DFT results

| formula | symmetry | functional | result |
|---|---|---|---|
| CdGeP2O8 | C2/m | GW (G₀W₀@r2SCAN) | calculated band gap 6.1 eV |
| ZnTcRe | I4mm | r²SCAN | formation energy 0.0 eV/atom |